Calculated properties

InN (0001) surface, 2×2, In adatoms, otherwise adsorbate-free, neutral As atom on N's site, in-plane supercell area 1.30 nm² by r²SCAN+rVV10 → Bader charge of the As atom (in the second atomic layer) -0.85 e, Bader charge of the As atom (in the sixth atomic layer) -1.02 e